DFT results

Crystal & System & Theory & Remark & Gibbs energy of the seventh intermediate relative to the separated reactants (adduct, 25 °C) [kJ/mol] & Gibbs energy of the eighth transition state relative to the separated reactants (Si-N breaks, 25 °C) [kJ/mol] & Gibbs energy of the product complex relative to the separated reactants (25 °C) [kJ/mol] \\
\hline
aqueous-phase silicon–nitrogen bond hydrolysis assisted by H3PO4 in silicon nitride modeled as the Si(NH2)F2-NHSiH3 cluster & 3 added explicit waters, c(etchant) = 1 mol/L, along the associative path & ωB97M-V/C-PCM//B3LYP-D4 & this method missed its lab check & -46.0 & -7.6 & -49.8 \\
H2PO4⁻-assisted hydrolysis of the Si–N bond in SiF3-NHSiH3 (a silicon nitride cluster model) in aqueous solution & 3 added explicit waters, c(etchant) = 1 mol/L, along the associative path & ωB97M-V/C-PCM//B3LYP-D4 & this method missed its lab check & -33.3 & -12.2 & -45.0 \\